Calculated properties

According to WC, Sn3Cu2Zn2SiP8 (C2, monoclinic) (remark: doubtful: it includes the strain energy of another functional's geometry) has a mixing energy relative to Zn4Sn3SiP8 and Cu4Sn3SiP8 in the C2 structure of 12.66 meV atom⁻¹.